Calculations on W2TiMoS8 (P3m1) (+0.8% biaxial strain in the (0001) plane) with BEEF-vdW yield a V/N of 20.0 Å^3/atom.
Calculations on IrNiCu5 (Cm) with r2SCAN yield a V/N of 11.8 Å^3/atom.
With r2SCAN+D3(BJ), we obtain for XeF2 (I4/mmm) (at 2 GPa) a V/N of 18.9 Å^3/atom.
With r2SCAN+D3(BJ), we obtain for LaAlSe3 (Pm-3m) a V/N of 23.4 Å^3/atom.
With MACE-MPA-0 (machine-learned potential), we obtain for RbCoGaF6 (P-31m) a V/N of 17.7 Å^3/atom.
With PBEsol, we obtain for PbHg2ZnS4 (R3m) a V/N of 25.6 Å^3/atom.
With r2SCAN+rVV10, we obtain for MnGe (P6/mmm) (spins alternating (0001) planes) a V/N of 15.0 Å^3/atom.
With r2SCAN, we obtain for TiBiO3 (Pm-3m) a V/N of 12.2 Å^3/atom.